crystal & symmetry & case & functional & result & lab value \\
\hline
In2 O4 Sr1 & R3̄m & constrained to the SrBi₂O₄ lattice & rev-vdW-DF2 & Poisson's ratio (Voigt–Reuss–Hill average) 0.166 & - \\
Ba1 Na1 Sb1 Zn1 & F4̄3m & constrained to the NaBaHgSb lattice & DFT (PBEsol) & Poisson's ratio (Voigt–Reuss–Hill average) 0.286; v_L (polycrystal) 2.933 km/s; aggregate shear-wave velocity V_S 1.605 km/s; Debye temperature derived from elastic moduli 169.7 K & - \\
Ir7 Sn1 & Fm3̄m & constrained to the Pt₇Sn lattice & r2SCAN meta-GGA & Poisson's ratio (Voigt–Reuss–Hill average) 0.252; v_L (polycrystal) 4.668 km/s; aggregate shear-wave velocity V_S 2.687 km/s; Debye temperature derived from elastic moduli 353.7 K & - \\
Mo3Mg & Pm-3n & on the lattice of Mo3Zn & HSE06 hybrid DFT & Poisson's ratio (Voigt–Reuss–Hill average) 0.340; v_L (polycrystal) 6.530 km/s; aggregate shear-wave velocity V_S 3.217 km/s; Debye temperature derived from elastic moduli 437.7 K & - \\
K1 O3 Ru1 & Pm3̄m & - & SG4 & Poisson's ratio (Voigt–Reuss–Hill average) 0.265; v_L (polycrystal) 7.685 km/s; aggregate shear-wave velocity V_S 4.345 km/s; Debye temperature derived from elastic moduli 637.2 K & - \\
Rb2TaBr6 & Fm-3m & on the lattice of Cs2TaBr6 & DFT (PBEsol) & Poisson's ratio (Voigt–Reuss–Hill average) 0.248; v_L (polycrystal) 1.842 km/s; aggregate shear-wave velocity V_S 1.066 km/s; Debye temperature derived from elastic moduli 109.3 K & - \\
Ir1 W3 & Pm3̄n & - & r2SCAN meta-GGA & Poisson's ratio (Voigt–Reuss–Hill average) 0.309; v_L (polycrystal) 5.190 km/s; aggregate shear-wave velocity V_S 2.728 km/s; Debye temperature derived from elastic moduli 363.5 K & - \\
Bi1 C2 La6 Sb1 & Fm3̄m & - & r2SCAN meta-GGA & Poisson's ratio (Voigt–Reuss–Hill average) 0.246; v_L (polycrystal) 4.136 km/s; aggregate shear-wave velocity V_S 2.401 km/s; Debye temperature derived from elastic moduli 260.5 K & - \\
Cl6 Cs2 In1 Li1 & Fm3̄m & - & DFT (PBEsol) & Poisson's ratio (Voigt–Reuss–Hill average) 0.268; v_L (polycrystal) 3.382 km/s; aggregate shear-wave velocity V_S 1.903 km/s; Debye temperature derived from elastic moduli 211.0 K & - \\
Be1 Cd3 S4 & P4̄3m & - & vdW-DF2 & Poisson's ratio (Voigt–Reuss–Hill average) 0.324; v_L (polycrystal) 4.529 km/s; aggregate shear-wave velocity V_S 2.311 km/s; Debye temperature derived from elastic moduli 267.0 K & - \\
Ag2 Ba3 Bi4 & C2/m & constrained to the Ba₃Ag₂Sb₄ lattice & PET-MAD-S 1.6 (machine-learned potential) & Poisson's ratio (Voigt–Reuss–Hill average) 0.367; v_L (polycrystal) 2.159 km/s; aggregate shear-wave velocity V_S 0.989 km/s; Debye temperature derived from elastic moduli 103.1 K & - \\
Br3 Hg1 K1 & Pm3̄m & - & HSE12s & Poisson's ratio (Voigt–Reuss–Hill average) 0.350; v_L (polycrystal) 2.950 km/s; aggregate shear-wave velocity V_S 1.417 km/s; Debye temperature derived from elastic moduli 146.0 K & - \\
Mo7Ru & Im-3m & - & r2SCAN meta-GGA & Poisson's ratio (Voigt–Reuss–Hill average) 0.320; v_L (polycrystal) 6.412 km/s; aggregate shear-wave velocity V_S 3.296 km/s; Debye temperature derived from elastic moduli 441.2 K & - \\
Ga1 Hf4 S8 & F4̄3m & - & HSE06 hybrid DFT & Poisson's ratio (Voigt–Reuss–Hill average) 0.259; v_L (polycrystal) 3.341 km/s; aggregate shear-wave velocity V_S 1.906 km/s; Debye temperature derived from elastic moduli 225.9 K & - \\
C1 Lu3 Tl1 & Pm3̄m & - & DFT (PBEsol) & Poisson's ratio (Voigt–Reuss–Hill average) 0.171; v_L (polycrystal) 4.140 km/s; aggregate shear-wave velocity V_S 2.608 km/s; Debye temperature derived from elastic moduli 310.2 K & - \\
Na2LiGaF6 & Fm-3m & - & DFT (PBEsol) & Poisson's ratio (Voigt–Reuss–Hill average) 0.265; v_L (polycrystal) 5.418 km/s; aggregate shear-wave velocity V_S 3.066 km/s; Debye temperature derived from elastic moduli 451.3 K & - \\
half-Heusler TiPtSn & - & - & r2SCAN meta-GGA & Poisson's ratio (Voigt–Reuss–Hill average) 0.317; v_L (polycrystal) 4.817 km/s; aggregate shear-wave velocity V_S 2.494 km/s; Debye temperature derived from elastic moduli 307.5 K & - \\
O1 Rb2 & Fm3̄m & constrained to the K₂O lattice & DFT (PBEsol) & Poisson's ratio (Voigt–Reuss–Hill average) 0.361; v_L (polycrystal) 4.055 km/s; aggregate shear-wave velocity V_S 1.892 km/s; Debye temperature derived from elastic moduli 229.2 K & - \\
Cl1 F3 Ta1 & Pm3̄m & - & DFT (PBEsol) & Poisson's ratio (Voigt–Reuss–Hill average) 0.362 & - \\
C1 Lu3 Sn1 & Pm3̄m & - & DFT (PBEsol) & Poisson's ratio (Voigt–Reuss–Hill average) 0.192; v_L (polycrystal) 4.338 km/s; aggregate shear-wave velocity V_S 2.678 km/s; Debye temperature derived from elastic moduli 320.6 K & - \\
Ag1 O3 Ta1 & Pm3̄m & - & B3LYP & Poisson's ratio (Voigt–Reuss–Hill average) 0.296; v_L (polycrystal) 6.290 km/s; aggregate shear-wave velocity V_S 3.387 km/s; Debye temperature derived from elastic moduli 482.4 K & - \\
Ag1 Pd7 & Fm3̄m & - & DFT (PBEsol) & Poisson's ratio (Voigt–Reuss–Hill average) 0.369; v_L (polycrystal) 4.698 km/s; aggregate shear-wave velocity V_S 2.141 km/s; Debye temperature derived from elastic moduli 292.8 K & - \\
KHgF3 & Pm-3m & - & DFT (PBEsol) & Poisson's ratio (Voigt–Reuss–Hill average) 0.396; v_L (polycrystal) 3.738 km/s; aggregate shear-wave velocity V_S 1.554 km/s; Debye temperature derived from elastic moduli 198.2 K & - \\
Ga2RuIr & Fm-3m & - & HSE06 hybrid DFT & Poisson's ratio (Voigt–Reuss–Hill average) 0.291; v_L (polycrystal) 5.506 km/s; aggregate shear-wave velocity V_S 2.990 km/s; Debye temperature derived from elastic moduli 416.8 K & - \\
Cu4 Ir1 Nb1 & F4̄3m & - & r2SCAN meta-GGA & Poisson's ratio (Voigt–Reuss–Hill average) 0.314; v_L (polycrystal) 5.446 km/s; aggregate shear-wave velocity V_S 2.838 km/s; Debye temperature derived from elastic moduli 405.9 K & - \\
LiTaO3 & Pm-3m & - & HSE06 hybrid DFT & Poisson's ratio (Voigt–Reuss–Hill average) 0.276; v_L (polycrystal) 7.585 km/s; aggregate shear-wave velocity V_S 4.220 km/s; Debye temperature derived from elastic moduli 609.9 K & LiTaO3 (R3c): longitudinal speed of sound 6.16 km/s, Debye temperature 504 K (from elastic constants, tantalum-rich crystal); LiTaO3 (trigonal, R3c): Poisson's ratio 0.207 (298 K, Hill average of single-crystal elastic constants), transverse speed of sound 3.514 km/s (298 K, Hill average of measured adiabatic single-crystal elastic constants) \\
Co1 Ni1 & Pmma & P = 20 GPa & DFT (PBEsol) & Poisson's ratio (Voigt–Reuss–Hill average) 0.316; v_L (polycrystal) 7.137 km/s; aggregate shear-wave velocity V_S 3.703 km/s; Debye temperature derived from elastic moduli 578.8 K & - \\
Ge1 H6 Sr1 & Fm3̄m & - & PBEsol+D3(BJ)-ATM & Poisson's ratio (Voigt–Reuss–Hill average) 0.329; v_L (polycrystal) 4.470 km/s; aggregate shear-wave velocity V_S 2.256 km/s; Debye temperature derived from elastic moduli 299.8 K & - \\
Ir4 Mg1 Y1 & F4̄3m & - & r2SCAN meta-GGA & Poisson's ratio (Voigt–Reuss–Hill average) 0.370; v_L (polycrystal) 4.560 km/s; aggregate shear-wave velocity V_S 2.074 km/s; Debye temperature derived from elastic moduli 269.8 K & - \\
elpasolite Cs₂NaBiBr₆ & - & - & BEEF-vdW & Poisson's ratio (Voigt–Reuss–Hill average) 0.270; v_L (polycrystal) 2.537 km/s; aggregate shear-wave velocity V_S 1.425 km/s; Debye temperature derived from elastic moduli 137.7 K & - \\
zincblende BeSe & - & - & DFT (PBEsol) & Poisson's ratio (Voigt–Reuss–Hill average) 0.225; v_L (polycrystal) 5.916 km/s; aggregate shear-wave velocity V_S 3.526 km/s; Debye temperature derived from elastic moduli 452.6 K & - \\